DFT results

[PBEsol on r2SCAN+rVV10 geometries] anatase TiO2 co-doped with 1 In on Ti and 1 Cl on O sites per 8 formula units, most stable configuration found, fully relaxed cell, P1 symmetry, ideal anatase axes with a ≤ b (remark: this method missed its lab check; functionals give different forms of the anatase cell): ion-clamped dielectric constant in the a direction = 5.97, ion-clamped dielectric constant along b = 5.21, optical-frequency dielectric constant for E ∥ c = 5.49
[PBEsol] periodic stack of TiO2 and SiO2 (101) layers sharing one rutile lattice, layer thicknesses of 2 and 2 cation planes, stress-free P21/c structure, axes labeled as in ideal rutile (remark: the same calculation in PBEsol on the r2SCAN+rVV10 structure missed its lab check): ion-clamped dielectric constant in the a direction = 5.20, ion-clamped dielectric constant along b = 5.41, optical-frequency dielectric constant for E ∥ c = 5.79
[PBEsol] rutile TiO2 with 1 Ca for Ti and 2 F for O in 8 formula units, lowest arrangement found, stress-free, space group P1, the ideal rutile cell's axes a ≤ b (remark: the same calculation in PBEsol on the r2SCAN+rVV10 structure missed its lab check): ion-clamped dielectric constant in the a direction = 5.92, ion-clamped dielectric constant along b = 5.79, optical-frequency dielectric constant for E ∥ c = 6.72
[PBEsol] Sc-doped rutile TiO2 with 1 Sc replacing Ti and 1 interstitial H per 8 formula units, lowest-energy config. found, stress = 0, SG P1, ideal rutile axes, a ≤ b (remark: the same calculation in PBEsol on the r2SCAN+rVV10 structure missed its lab check): ion-clamped dielectric constant in the a direction = 6.49, ion-clamped dielectric constant along b = 6.54, optical-frequency dielectric constant for E ∥ c = 7.47
[PBEsol on r2SCAN+rVV10 geometries] rutile TiO2 with 2 Gd for Ti and 1 O vacancy in 16 formula units, lowest arrangement found, stress-free, space group P1, the ideal rutile cell's axes a ≤ b (remark: this method missed its lab check; the rutile cell is partly reconstructed; the rutile cell can't hold a distortion that may lower it): ion-clamped dielectric constant in the a direction = 6.26, ion-clamped dielectric constant along b = 6.17, optical-frequency dielectric constant for E ∥ c = 7.07
[LDA] perovskite compound SrTiO3, fully strained (001)-oriented film on LaNiO3, I4cm symmetry, pseudocubic axes a ≤ b (remark: the same calculation in PBEsol on the r2SCAN+rVV10 structure missed its lab check): ion-clamped dielectric constant in the a direction = 6.29, ion-clamped dielectric constant along b = 6.29, optical-frequency dielectric constant for E ∥ c = 5.86
[PBEsol on r2SCAN+rVV10 geometries] perovskite BaTiO3 with 5 Zr for Ti in 8 formula units, one quasi-random cell, stress-free, space group Amm2, pseudocubic axes a ≤ b ≤ c (remark: this method missed its lab check; functionals give different space groups): ion-clamped dielectric constant in the a direction = 5.32, ion-clamped dielectric constant along b = 5.16, optical-frequency dielectric constant for E ∥ c = 5.16
[LDA] perovskite compound AgTaO3, stress-free R-3c crystal, a ≤ b ≤ c along the pseudocubic cell edges (remark: the same calculation in PBEsol on the r2SCAN+rVV10 structure missed its lab check): ion-clamped dielectric constant in the a direction = 7.07, ion-clamped dielectric constant along b = 7.07, optical-frequency dielectric constant for E ∥ c = 7.13
[PBEsol on r2SCAN+rVV10 geometries] rutile-phase TiO2, (111) film strained to 25% of the lattice mismatch with MoO2, space group C2/c, ideal rutile axes with a ≤ b (remark: this method missed its lab check): ion-clamped dielectric constant in the a direction = 7.14, ion-clamped dielectric constant along b = 7.14, optical-frequency dielectric constant for E ∥ c = 8.73
[PBEsol] perovskite SrTiO3:Ba (1 Ba_Sr per 4 f.u.), (111) film at +2% biaxial strain, space group Pm, pseudocubic axes a ≤ b ≤ c (remark: the same calculation in PBEsol on the r2SCAN+rVV10 structure missed its lab check; for one orientation of the dopants): ion-clamped dielectric constant in the a direction = 5.80, ion-clamped dielectric constant along b = 5.83, optical-frequency dielectric constant for E ∥ c = 5.83
[PBEsol] (001)-oriented rock-salt MgO/BeO superlattice, 4 and 2 cation planes in turn, stress-free, space group Pmn21, pseudocubic axes a ≤ b (remark: the same calculation in PBEsol on the r2SCAN+rVV10 structure missed its lab check; the rock-salt cell is probably only metastable): ion-clamped dielectric constant in the a direction = 3.23, ion-clamped dielectric constant along b = 3.23, optical-frequency dielectric constant for E ∥ c = 3.25
[LDA] anatase TiO2 co-doped with 1 W on Ti and 2 N on O sites per 8 formula units, minimum-energy configuration among those tried, stress σ = 0, SG Cm, ideal anatase axes a ≤ b (remark: the same calculation in PBEsol on the r2SCAN+rVV10 structure missed its lab check): ion-clamped dielectric constant in the a direction = 7.11, ion-clamped dielectric constant along b = 7.76, optical-frequency dielectric constant for E ∥ c = 6.69
[PBEsol] rutile TiO2 with 1 Zr for Ti in 8 formula units, (101) film clamped to the lattice of IrO2, space group P-1, the ideal rutile cell's axes (remark: the same calculation in PBEsol on the r2SCAN+rVV10 structure missed its lab check; for one orientation of the dopants): ion-clamped dielectric constant in the a direction = 7.07, ion-clamped dielectric constant along b = 6.79, optical-frequency dielectric constant for E ∥ c = 8.12
[PBEsol] perovskite LaScO3, (001) film at 0% biaxial strain, space group Pnma, pseudocubic axes a ≤ b (remark: the same calculation in PBEsol on the r2SCAN+rVV10 structure missed its lab check): ion-clamped dielectric constant in the a direction = 5.13, ion-clamped dielectric constant along b = 4.97, optical-frequency dielectric constant for E ∥ c = 5.13
[LDA] Te-doped rutile TiO2 (2 Te replacing Ti in 8 formula units), single stress-free SQS cell, Cm, axes as in undistorted rutile, a ≤ b (remark: the same calculation in PBEsol on the r2SCAN+rVV10 structure missed its lab check): ion-clamped dielectric constant in the a direction = 7.84, ion-clamped dielectric constant along b = 7.84, optical-frequency dielectric constant for E ∥ c = 10.27
[LDA] anatase TiO2 co-doped with 1 Al and 1 Sb on Ti sites per 8 formula units, most stable configuration found, cell and ions fully relaxed, P-42m symmetry, ideal anatase axes (a ≤ b) (remark: the same calculation in PBEsol on the r2SCAN+rVV10 structure missed its lab check): ion-clamped dielectric constant in the a direction = 5.99, ion-clamped dielectric constant along b = 5.99, optical-frequency dielectric constant for E ∥ c = 5.57
[PBEsol] perovskite BaTiO3:Ca (4 Ca_Ba per 8 f.u.), a single unstressed quasirandom supercell of Pmm2 symmetry, pseudocubic cell edges a ≤ b ≤ c (remark: the same calculation in PBEsol on the r2SCAN+rVV10 structure missed its lab check): ion-clamped dielectric constant in the a direction = 5.99, ion-clamped dielectric constant along b = 6.00, optical-frequency dielectric constant for E ∥ c = 5.24
[LDA] anatase TiO2 supercell of 8 formula units with 2 Ti replaced by Al and 2 H added interstitially, most stable configuration found, fully relaxed cell, P21 symmetry, ideal anatase axes with a ≤ b (remark: the same calculation in PBEsol on the r2SCAN+rVV10 structure missed its lab check): ion-clamped dielectric constant in the a direction = 6.02, ion-clamped dielectric constant along b = 6.02, optical-frequency dielectric constant for E ∥ c = 5.02
[LDA] anatase cell of 8 TiO2 units with 1 of its titanium atoms replaced by silicon, 0% biaxially strained (101) film, P-42m structure, axes as in the parent anatase cell (remark: the same calculation in PBEsol on the r2SCAN+rVV10 structure missed its lab check): ion-clamped dielectric constant in the a direction = 6.42, ion-clamped dielectric constant along b = 6.42, optical-frequency dielectric constant for E ∥ c = 6.03
[LDA] Ruddlesden-Popper Sr3Ti2O7 with 1 Zr for Ti in 2 formula units, stress-free, space group C2, the ideal Ruddlesden-Popper cell's axes a ≤ b (remark: the same calculation in PBEsol on the r2SCAN+rVV10 structure missed its lab check; its symmetry isn't settled): ion-clamped dielectric constant in the a direction = 5.21, ion-clamped dielectric constant along b = 5.21, optical-frequency dielectric constant for E ∥ c = 5.04
[LDA] anatase TiO2 co-doped with 1 In on Ti and 1 F on O sites per 8 formula units, lowest arrangement found, stress-free, space group Cmm2, the ideal anatase cell's axes a ≤ b (remark: the same calculation in PBEsol on the r2SCAN+rVV10 structure missed its lab check): ion-clamped dielectric constant in the a direction = 5.84, ion-clamped dielectric constant along b = 6.36, optical-frequency dielectric constant for E ∥ c = 5.81
[PBEsol on r2SCAN+rVV10 geometries] anatase TiO2 supercell of 16 formula units with 2 Ti replaced by Al and 1 O vacancy, most stable configuration found, cell and ions fully relaxed, P2/m symmetry, ideal anatase axes (a ≤ b) (remark: this method missed its lab check; its symmetry isn't settled): ion-clamped dielectric constant in the a direction = 6.11, ion-clamped dielectric constant along b = 5.94, optical-frequency dielectric constant for E ∥ c = 5.71
[PBEsol on r2SCAN+rVV10 geometries] Si-doped rutile TiO2 (3 Si replacing Ti in 8 formula units), one quasi-random cell, stress-free, space group P-1, the ideal rutile cell's axes a ≤ b (remark: this method missed its lab check; functionals give different space groups): ion-clamped dielectric constant in the a direction = 5.66, ion-clamped dielectric constant along b = 5.62, optical-frequency dielectric constant for E ∥ c = 6.64
[LDA] perovskite SrTiO3 with 3 Ba for Sr in 4 formula units, lowest arrangement found, (111) film clamped to the lattice of SrRuO3, space group Pm, pseudocubic axes a ≤ b ≤ c (remark: the same calculation in PBEsol on the r2SCAN+rVV10 structure missed its lab check; for one orientation of the dopants): ion-clamped dielectric constant in the a direction = 6.51, ion-clamped dielectric constant along b = 6.48, optical-frequency dielectric constant for E ∥ c = 6.48